am-InGaZnO$_4$, O atom (bonded to 1 In and 3 Zn; 3.39 Å from the defect) at an O vacancy holding one H (charge +1; as H on metal; the missing O was bonded to 2 In, 1 Ga and 1 Zn; nearest metals In at 2.0 Å, Zn at 2.1 Å, Ga at 2.2 Å, In at 2.8 Å and Zn at 3.2 Å) by DFT (r2SCAN) (remark: such values missed their lab check; a learned potential made the glass) -> C_Q(¹⁷O) 3.66 MHz, η$_Q$ 0.81